First-principles data

compound	symmetry	case	method	result
hexagonal Sb3Se3O	P6_3/m	-	MACE-MPA-0 (machine-learned potential)	volume 26.9 Å³/atom
orthorhombic Zr2Ti4FeAs2	Amm2	-	SevenNet-0 (machine-learned potential)	shear modulus (Hill average) 35.08 GPa; Young's modulus (Hill average) 96.00 GPa; Poisson's ratio (Hill average) 0.368; longitudinal speed of sound in a polycrystal 5.198 km/s; transverse speed of sound in a polycrystal 2.373 km/s; elastic Debye temperature 308.7 K
HfTi3Mo2Ge4	Amm2	on the lattice of HfZr3Mo2Ge4	OFR2	density of states within about 0.2 eV of the Fermi level 0.451 states/eV per atom
tetragonal Sr2Pd4ZnSi3	P-4m2	-	r²SCAN	lattice constant a 4.350 Å; lattice constant c 9.903 Å; density 6.651 g/cm³; mean distance to the nearest neighbour 2.643 Å
tetragonal Ba2HfO4	I4/mmm	-0.5% equibiaxial strain in (110)	PBEsol	lattice constant a 4.133 Å; lattice constant c 13.27 Å; density 7.580 g/cm³; mean distance to the nearest neighbour 2.222 Å; shortest distance from O to its first shell of neighbours 2.066 Å; longest distance from O to its first shell of neighbours 2.087 Å
orthorhombic CdSnSSe	Pmm2	-	r2SCAN+rVV10	formation energy -0.48 eV/atom
monoclinic AlCu7	P2/m	-	PET-OMat-S (machine-learned potential)	formation energy -0.07 eV/atom
monoclinic Mn4PAs3	Pm	+3.6% strain applied along the [001] axis	PBEsol+DMFT	largest lasting moment of a d shell in the paramagnet 1.477 μB; largest instantaneous moment of a d shell 2.354 μB; mass enhancement of the quasiparticles 2.981